DFT results

crystal & symmetry & theory & result \\
\hline
Ba$_{2}$Pt$_{3}$InSn$_{4}$ & P$\bar{4}$m2 & r²SCAN & electrons per atom (filled shells, Ba 5p) 6.0; band centre from the Fermi level (filled shells, Ba 5p) -13.49 eV; electrons per atom (filled shells, Pt 5d) 9.2; band centre from the Fermi level (filled shells, Pt 5d) -3.14 eV; electrons per atom (filled shells, In 5s) 1.2; band centre from the Fermi level (filled shells, In 5s) -6.01 eV \\
ErBe3P3 & R-3 & r²SCAN & electron density of states mass 1.8 m_e; effective density of conduction states at 300 K 5.8e+19 per cm³; distance to the next conduction band 0.47 eV; hole mass 0.34 m_e; hole density of states mass 0.60 m_e; effective density of valence states at 300 K 1.2e+19 per cm³ \\